DFT-LDA gives zinc blende SiC(110) surface (H-terminated 7.7 Å slab) an E_surf with the bulk solid and H2 molecules as reference states of -0.175 J/m2.
PET-MAD-S 1.6 (machine-learned potential) predicts that hexagonal-diamond Ge(10-11) surface in P63/mmc, No. 194 (H-terminated 10.7 Å slab) has an E_surf with the bulk solid and H2 molecules as reference states of 0.433 J/m2.
DFT (PBE) gives ordered Si0.5Ge0.5(100) surface in Pmma, No. 51 (H-terminated 5.9 Å slab) an E_surf with the bulk solid and H2 molecules as reference states of 0.229 J/m2.